Calculated properties

Within ωB97M-V/C-PCM//B3LYP-D4, the H3PO4-assisted Si-O hydrolysis step in aqueous etching of SiO2 (modeled by the SiF3-OSi(OH)2F cluster) (3 further explicit waters, etchant at 1 mol/L, associative path) (remark: this method missed its lab check) is found to have a ΔG(separated reactants → reactant complex) at 25 °C of 12.9 kJ/mol, a G(first intermediate, adduct) − G(separated reactants) at 25 °C of 25.9 kJ/mol, a Gibbs energy ΔG of transition state 2 (transfer of hydrogen) relative to the infinitely separated reactants at 25 °C of 38.2 kJ/mol, a relative free energy at 25 °C of the adduct formed as the second intermediate, with the sum of the isolated reactants set to zero of 25.2 kJ/mol, a Gibbs energy of the third activated complex (breaking of the Si-O bond and transfer of H) minus that of the separated reactants at 25 °C of 40.4 kJ/mol and a relative Gibbs energy of the post-reaction complex (25 °C, separated reactants as zero) of 34.5 kJ/mol.
Within ωB97M-V/C-PCM//B3LYP-D4, the aqueous cleavage of the Si-O bond of SiF3-OPO(OH)2 (a cluster model of phosphosilicate glass) by acid hydrolysis with H3O⁺ (3 further explicit waters, etchant at 1 mol/L, associative path) (remark: this method missed its lab check; probably too high, as the hydronium must stay beside the bond) is found to have a ΔG(separated reactants → reactant complex) at 25 °C of 20.6 kJ/mol, a Gibbs free energy of the first transition state (Si-O bond formation) relative to the separated reactants at 25 °C of 37.9 kJ/mol, a G(first intermediate, adduct) − G(separated reactants) at 25 °C of 25.3 kJ/mol, a relative free energy at 25 °C of the adduct formed as the second intermediate, with the sum of the isolated reactants set to zero of 7.5 kJ/mol, a Gibbs energy of the third activated complex (breaking of the Si-O bond and transfer of H) minus that of the separated reactants at 25 °C of 33.6 kJ/mol and a relative Gibbs energy of the post-reaction complex (25 °C, separated reactants as zero) of 17.1 kJ/mol.
Within DLPNO-CCSD(T)/CBS//B3LYP-D4 plus ωB97M-V/SMD solvation, the aqueous cleavage of the Si-N bond of SiF3-NHSiH3 (a cluster model of silicon nitride) by HCl (3 further explicit waters, etchant at 1 mol/L, its parts already together, associative path) (remark: this method missed its lab check) is found to have a ΔG(separated reactants → reactant complex) at 25 °C of 25.6 kJ/mol, a Gibbs free energy of the first transition state (Si-O bond formation) relative to the separated reactants at 25 °C of 39.8 kJ/mol, a G(first intermediate, adduct) − G(separated reactants) at 25 °C of 35.1 kJ/mol, a ΔG(TS2, 2 H transfers) vs. separated reactants at 25 °C of 47.1 kJ/mol, a relative free energy at 25 °C of the adduct formed as the second intermediate, with the sum of the isolated reactants set to zero of -9.8 kJ/mol and a Gibbs energy of the third transition state relative to the separated reactants (Si-Cl forms and Si-N breaks, 25 °C) of 43.7 kJ/mol.
Within PBE0-D3(BJ)/SMD//B3LYP-D4, the aqueous cleavage of the Si-O bond of Si(OSiH3)F2-OSiH3 (a cluster model of SiO2) by F⁻ with NH4⁺ (3 further explicit waters, etchant at 1 mol/L, its parts already together, associative path) (remark: this method missed its lab check) is found to have a ΔG(separated reactants → reactant complex) at 25 °C of 23.2 kJ/mol, a G(first intermediate, adduct) − G(separated reactants) at 25 °C of 0.7 kJ/mol, a Gibbs energy at 25 °C of the second transition state, where the silicon–oxygen bond forms, referenced to infinitely separated reactants of 31.9 kJ/mol, a relative free energy at 25 °C of the adduct formed as the second intermediate, with the sum of the isolated reactants set to zero of 20.2 kJ/mol, a free energy of the third transition state (3 hydrogen transfers) relative to the isolated reactants at 25 °C of 48.9 kJ/mol and a Gibbs energy ΔG at 25 °C of the third intermediate (an adduct) referenced to infinitely separated reactants of 41.2 kJ/mol.
Within PBE0-D3(BJ)/SMD//B3LYP-D4, aqueous Ge-O scission with the HF/H3O⁺ pair as the etchant (Ge(OH)2F-OGe(OH)3 cluster for GeO2) (3 further explicit waters, etchant at 1 mol/L, its parts already together, associative path) (remark: this method missed its lab check) is found to have a ΔG(separated reactants → reactant complex) at 25 °C of 8.0 kJ/mol, a Gibbs free energy of the first transition state (Ge-F bond formation) relative to the separated reactants at 25 °C of 26.6 kJ/mol, a G(first intermediate, adduct) − G(separated reactants) at 25 °C of 8.1 kJ/mol, a Gibbs energy ΔG of transition state 2 (transfer of hydrogen) relative to the infinitely separated reactants at 25 °C of 6.6 kJ/mol, a relative free energy at 25 °C of the adduct formed as the second intermediate, with the sum of the isolated reactants set to zero of 7.6 kJ/mol and a relative Gibbs energy of the post-reaction complex (25 °C, separated reactants as zero) of -2.2 kJ/mol.
Within PBE0-D3(BJ)/SMD//B3LYP-D4, acetic acid-induced In–P scission in In(OH)2(H2O)-PH2 (a cluster mimicking InP) in aqueous medium (3 further explicit waters, etchant at 1 mol/L, a path on which the metal first binds the new group) (remark: this method missed its lab check; includes the metal's uptake of water; the metal may hold too few waters) is found to have a ΔG(separated reactants → reactant complex) at 25 °C of -25.2 kJ/mol, a Gibbs energy of the first transition state relative to the separated reactants (2 In-O bonds form, 25 °C) of 32.8 kJ/mol, a relative free energy ΔG of IM1 at 25 °C (bond still intact, new ligand other than water at the metal centre, separated reactants taken as zero) of -48.6 kJ/mol, a ΔG(TS2, 3 H transfers) vs. separated reactants at 25 °C of 41.2 kJ/mol, a G_rel of intermediate 2 after coordination of a new non-water ligand to the metal and before bond cleavage (25 °C, reference: separated reactants) of 1.5 kJ/mol and a free energy of the third transition state (In-O bond breaking) with respect to the isolated reactants at 25 °C of 9.8 kJ/mol.
Within r2SCAN-D4/SMD//B3LYP-D4, the aqueous InCl2(H2O)-AsH2 + HBr reaction (In–As cleavage, InAs cluster model) (3 further explicit waters, etchant at 1 mol/L, its parts already together, a path on which the metal first binds the new group) (remark: this method missed its lab check; includes the metal's uptake of water; the metal may hold too few waters) is found to have a ΔG(separated reactants → reactant complex) at 25 °C of 15.2 kJ/mol, a Gibbs free energy of the first transition state (In-Br bond formation) relative to the separated reactants at 25 °C of 27.8 kJ/mol, a relative free energy ΔG of IM1 at 25 °C (bond still intact, new ligand other than water at the metal centre, separated reactants taken as zero) of -14.9 kJ/mol, a Gibbs energy ΔG of transition state 2 (transfer of hydrogen) relative to the infinitely separated reactants at 25 °C of 30.8 kJ/mol, a G_rel of intermediate 2 after coordination of a new non-water ligand to the metal and before bond cleavage (25 °C, reference: separated reactants) of -1.9 kJ/mol and a free energy of the third transition state (In-As bond breaking) with respect to the isolated reactants at 25 °C of 7.8 kJ/mol.
water-induced rupture of the Si–Si bond in the model SiGe cluster Si(GeH3)(SiH3)(OH)-SiH3 in aqueous medium (3 further explicit waters, in pure water, direct path with no adduct) was studied in ωB97M-V/C-PCM//B3LYP-D4 (remark: this method missed its lab check), where its ΔG(separated reactants → reactant complex) at 25 °C equals 14.2 kJ/mol, its free energy of the first transition state (Si–O bond formation, Si–Si bond breaking and hydrogen transfer) with respect to the isolated reactants at 25 °C equals 120.9 kJ/mol, its ΔG of the intermediate vs. separated reactants (bond broken, new group bound to the center, 25 °C) equals 103.9 kJ/mol, its Gibbs energy ΔG of transition state 2 (transfer of hydrogen) relative to the infinitely separated reactants at 25 °C equals 104.9 kJ/mol and its relative Gibbs energy of the post-reaction complex (25 °C, separated reactants as zero) equals -73.7 kJ/mol.